Q: What does BEEF-vdW give for orthorhombic sulfur(IV) oxide (Aea2, #41)?
A: The lowest optical phonon at the zone centre (negative if imaginary) is 54.60 cm⁻¹.